{"formula": "monoclinic Mg2Si5N8", "sg": "Cc", "case": "electron carriers", "xc": "HSE06 with spin–orbit coupling", "(PF/τ)_max (300 K) [×10¹⁰ W/(m K² s)]": 2.7, "(PF/τ)_max (600 K) [×10¹⁰ W/(m K² s)]": 7.3, "(PF/τ)_max (900 K) [×10¹⁰ W/(m K² s)]": 13}